Calculated properties

## the gas-phase reaction Y(mmp)3 → Y(mmp)2 + mmp, mmp: 1-methoxy-2-methyl-2-propoxo
PBE0-D3(BJ) results
closest Y···O distance to the leaving ligand in the undissociated reactant: 2.109 Å
longest yttrium-oxygen distance to the departing ligand in the reactant: 2.506 Å
sum of Wiberg-Mayer bond orders to the leaving ligand: 0.92
net charge on the dissociating ligand in the undissociated reactant from Bader analysis: -0.75 e
ΔE_elec for dissociation into unrelaxed fragments: 557 kJ/mol